SnSe, slab model of the (110) surface, approximately 11 Å thick by GGA-PBEsol (remark: doubtful: the k-mesh, or the interpolation on it, may be too coarse) => work function 4.09 eV
3R-MoSe$_{2}$, 2D sheet, layer count 4 by rVV10 => orientationally averaged effective hole mass (harmonic average) 0.954 m_0
NbTiB$_{2}$(010) in #38, film thickness 9.9 Å by DFT-LDA => work function 3.70 eV
Al$_{2}$In$_{3}$P$_{4}$Sb(010) in #8, film thickness 4.1 Å by HSE06@PBE => ionization potential 5.90 eV
LiSbTe$_{2}$(11$\bar{2}$0) in #164, film thickness 8.5 Å by HSE06@PBE => ionization potential 4.86 eV
SnZnN$_{2}$(100) in #29, film thickness 14.8 Å by r²SCAN => electron affinity χ 5.07 eV
Nb$_{6}$AsP$_{5}$(010) in #44, film thickness 10.0 Å by GGA-PBEsol => electronic DOS in a window of about ±0.2 eV centered on the Fermi energy 0.580 states/eV per atom
GeSiO4 in C2221, (110) surface, 14.9 Å film by r²SCAN => avg. NN distance r$_{NN}$ 1.638 Å, slab thickness d between the centres of the outermost atoms 13.90 Å, shortest nearest-neighbor distance 1.593 Å
VAlC$_{2}$ in #156 by MACE-MPA-0 (machine-learned potential) => lowest zone-centre optic mode frequency (negative when imaginary) 117.5 cm^-1
WNi(110) in #123, film thickness 5.6 Å by GGA-PBE => work function 4.38 eV
AlB2N3 in I-4m2, (100) surface, 8.1 Å film by HSE06@PBE => electron affinity χ 3.58 eV
WSiC2 in P63mc by GGA-PBE => a 3.106 Å, c 11.28 Å, D$_{calc}$ 8.318 g/cc, avg. NN distance r$_{NN}$ 1.943 Å, shortest nearest-neighbor distance 1.882 Å